DFT results

α-cristobalite SiO2(101) with 4.9 Q³ silanols/nm², C atom (in C6H18HfN3; bonded to 3 H and N; one of 6 alike) of the adsorbed product of the step O-H* + HfCp(NMe2)3 → O-Hf(NMe2)3* + CpH, coverage 0.61 per nm² by HSE06 ΔSCF on r2SCAN+rVV10 geometries (remark: not checked against measurements; the product may have lower forms) => shift in C 1s core-electron binding energy (CEBE) from C coordinated to 3 H and one N in an isolated HfCp(NMe2)3 molecule 0.04 eV
alpha-alumina, pair made of a C dopant on an Al site and interstitial H, charge 0, atom: C with 1 H at 1.04 Å and 3 O at 1.45 Å, part of the defect by r2SCAN ΔSCF (remark: such values missed their lab check; less sure, as charge may have moved towards the hole) => C 1s binding energy minus that of carbon substituting for aluminum in charge state +1 -2.77 eV, final-state contribution to the C 1s core-level shift relative to C on the Al site in charge state +1 0.22 eV
(2×2)-O_hcp/Ru(0001) at θ_O = 0.25, C atom (bonded to 2 H, C and Al; one of 3 alike) of intact adsorbed AlEt3, coverage 0.99 per nm² by r2SCAN ΔSCF on r2SCAN+rVV10 geometries (remark: not checked against measurements) => core-level C 1s binding-energy shift (relative to C bonded to 2 H, C and Al in gaseous AlEt3, after adding the adsorbate-free surface's work function) -1.31 eV, initial-state part of the C 1s shift (relative to C bonded to 2 H, C and Al in gaseous AlEt3, after adding the adsorbate-free surface's work function) 0.55 eV, final-state (screening) part of the C 1s shift (relative to C bonded to 2 H, C and Al in gaseous AlEt3, after adding the adsorbate-free surface's work function) -1.86 eV
bare Mo(110) surface, C atom (bonded to H, O and C, and to 2 Mo of the surface) of intact adsorbed MeCHO, coverage 0.89 per nm² by RPBE ΔSCF on r2SCAN+rVV10 geometries (remark: not checked against measurements) => core-level C 1s binding-energy shift (relative to C bonded to H, O and C in gaseous MeCHO, after adding the adsorbate-free surface's work function) -3.93 eV
amorphous HfO2 with a surface OH density of 6.7 nm⁻², C atom (bonded to H and 2 C) of intact adsorbed hexafluoroacetylacetone (enol), coverage 0.84 per nm² by PBEsol ΔSCF on r2SCAN+rVV10 geometries (remark: not checked against measurements; one small patch, and a learned potential made the glass; at best metastable, as a reacted form is lower; a bond of the surface opens) => C 1s binding energy shift vs. C bound to H and 2 C in gaseous hexafluoroacetylacetone -2.35 eV
pristine monoclinic ZrO2(-111), C atom (in C9H24HfN3; bonded to 3 H and C; one of 3 alike) of the adsorbed product of the step Hf(NEtMe)4 → Hf(NEtMe)3* + NEtMe*, coverage 0.75 per nm² by PBEsol ΔSCF on r2SCAN+rVV10 geometries (remark: not checked against measurements; the product may have lower forms) => C 1s CLS (ref.: C bonded to 3 H and 1 C in gaseous Hf(NMeEt)4) -0.14 eV
clean Si(100)-p(2×2) surface with asymmetric dimers, C atom (bonded to H and 2 C, and to Si of the surface) of intact adsorbed Pt(MeCp)Me3, coverage 0.85 per nm² by HSE06 ΔSCF on r2SCAN+rVV10 geometries (remark: not checked against measurements; partly dissociated, with a bond stretched by over 18%; at best metastable, as a reacted form is lower) => core-level C 1s binding-energy shift (relative to C bonded to H, 2 C and Pt in gaseous Pt(MeCp)Me3, 1.41, 1.43 and 2.33 Å from its heavy neighbours) -0.75 eV